Q: What does r²SCAN give for rhombohedral SrIr3Ge7 in R-3c?
A: The reflectance (450 nm) is 48 %, the reflectance (550 nm) is 48 %, the reflectance (633 nm) is 49 % and the reflectance (650 nm) is 48 %.

Q: What does r²SCAN+rVV10 give for monoclinic InPuCl4 in C2/c?
A: The distance to the next valence band of its spin is 0.00 eV and the distance to the valence top of the other spin is 0.75 eV.

Task: estimate the r²SCAN+U result for monoclinic Na2Co3O6 in C2/m.
Answer: distance to the next valence band of its spin 0.00 eV

Q: What does r²SCAN+rVV10 give for monoclinic AgCdInS3 in Cm?
A: The energy of formation is -0.6 eV/atom.

Q: What does r²SCAN give for NbVGa in Imma?
A: The states at the Fermi level per eV per atom of its element (Nb 4d) is 0.85, the states at the Fermi level per eV per atom of its element (V 3d) is 0.76, the states at the Fermi level per eV per atom of its element (Ga 4s) is 0.012 and the states at the Fermi level per eV per atom of its element (Ga 4p) is 0.12.

Task: estimate the r²SCAN result for orthorhombic YHf2N3 in Immm.
Answer: unscreened plasma energy of free electrons 7.13 eV, least unscreened plasma energy over polarisations 6.78 eV, lowest plasmon 2.83 eV, width of clear window above plasmon 0.27 eV, plasmonic quality −ε1/ε2 at 633 nm 7.4 and sunlight absorbed by an opaque piece 18 %

Task: estimate the r²SCAN+rVV10 result for triclinic C12H16FNO4 in P-1.
Answer: gap slope with pressure -43.3 meV/GPa, theoretical gap slope with log volume 0.55 eV, theoretical least direct gap slope with log volume 0.55 eV and hydrostatic bulk modulus 12.8 GPa

Q: What does r²SCAN give for tetragonal Hf5CrSb2 in I4/mcm?
A: The volume is 21 Å³/atom.

Task: estimate the r²SCAN+rVV10 result for triclinic C7H10NO6P in P-1.
Answer: energy of formation -0.8 eV/atom

Q: What does r²SCAN give for cubic Ba2AuScO6 in Fm-3m?
A: The gap slope with pressure is 22.5 meV/GPa, the theoretical gap slope with log volume is -3.40 eV, the theoretical least direct gap slope with log volume is -3.40 eV and the hydrostatic bulk modulus is 151 GPa.

Task: estimate the r²SCAN result for Dy12Mn5C15 in P-62m.
Answer: volume 15 Å³/atom

Q: What does r²SCAN+rVV10 give for triclinic CsPuGeSe4 in P-1?
A: The other spins edge below the valence band top is 0.56 eV and the other spins edge above the conduction band bottom is 0.76 eV.

Task: estimate the r²SCAN result for orthorhombic Fr2Al2As2O7 in Imm2.
Answer: electron mass (along a) 0.51 m_e, electron mass (along b) 1.3 m_e and electron mass (along c) 1.4 m_e

Task: estimate the r²SCAN+U result for triclinic Rb7EuFe6O2(PO4)8 in P-1.
Answer: volume 15 Å³/atom

Q: What does r²SCAN give for tetragonal RbTaN2 in I-42d?
A: The mean electron mass is 0.69 m_e.

Q: What does r²SCAN+rVV10 give for NpSe2Cl2 in C2/m?
A: The elastic constant (C46) is -0.9 GPa.

Task: estimate the r²SCAN result for orthorhombic Sc5Ni6Al in Immm.
Answer: permittivity at 633 nm (ε1) -0.76 and permittivity at 633 nm (ε2) 7.7

Task: estimate the r²SCAN result for V5CP2 in Pbam.
Answer: interband ε2 (0.5 eV) 81, interband ε2 (0.75 eV) 65, interband ε2 (1 eV) 56, interband ε2 (1.25 eV) 39, interband ε2 (1.5 eV) 32 and interband ε2 (2 eV) 27

Q: What does HSE give for cubic K3MnH6 in Fm-3m?
A: The theoretical band gap is 2.6 eV.

Q: What does r²SCAN give for rhombohedral CuTi2(PO4)3 in R-3c?
A: The mean Bader basin volume (Cu) is 13.5 Å³, the mean Bader basin volume (Ti) is 6.8 Å³, the mean Bader basin volume (P) is 2.8 Å³ and the mean Bader basin volume (O) is 15.2 Å³.

Task: estimate the r²SCAN + spin-orbit coupling result for Hg2Ta2O7 pyrochlore.
Answer: valence spin splitting 0.00 meV, valence spin splitting coefficient α 0.00 eV Å, conduction spin splitting 0.00 meV and conduction spin splitting coefficient α 0.00 eV Å

Task: estimate the r²SCAN+U+rVV10 result for KAgMoCl6 in P-31c.
Answer: band centre from the valence band top (filled shells, Cl 3p) -2.71 eV

Task: estimate the r²SCAN result for Ir-193 Mossbauer data on cubic Co7Ir in Fm-3m.
Answer: isomer shift against Ir metal (Ir) 1.13 mm/s and quadrupole splitting (Ir) 0.00 mm/s

Q: What does HSE give for cubic K4NaZn3F12 in Im-3m?
A: The theoretical gap of one spin is 7.73 eV.